compound	symmetry	theory	remark	enthalpy of formation [eV/atom]
InScO<sub>3</sub>	R32	vdW-DF	doubtful: it includes the strain energy of another functional's geometry	-2.7
CdZn<sub>2</sub>O<sub>3</sub>	P31m	SOGGA	-	-1.2